ωB97M-V//ωB97X-D3(BJ) gives the gas-phase dissociation SiH2(SMe)⁺ → SiH2⁺ + SMe (remark: not checked against measurements) a reaction energy for dissociation at 0 K of 4.79 eV.
ωB97M-V//ωB97X-D3(BJ) predicts that OH elimination from gaseous V(OH)4⁺ yielding V(OH)3⁺ (remark: not checked against measurements) has a reaction energy for dissociation at 0 K of 3.37 eV.
ωB97M-V//ωB97X-D3(BJ) predicts that the unimolecular decomposition SiHF2Br⁻ → Br⁻ + SiHF2 in vacuum (remark: not checked against measurements) has a reaction energy for dissociation at 0 K of 1.08 eV.
ωB97M-V//ωB97X-D3(BJ) predicts that the unimolecular decomposition TaO2F⁻ → F⁻ + TaO2 in vacuum (remark: not checked against measurements) has a reaction energy for dissociation at 0 K of 5.41 eV.